Simulation summary

formula	theory	remark	C-Cl distance in the transition state (breaking bond) [Å]	magnitude of the transition state's imaginary frequency (rigid slab) [cm-1]	net Bader charge on the adsorbate in the transition state [e]	zero-point correction to the forward barrier [eV]
the reaction CH3Cl* → CH3* + Cl* on Si-terminated TaSi2(10-12)	rev-vdW-DF2	a structure isn't fully relaxed	2.57	233	-0.54	-0.12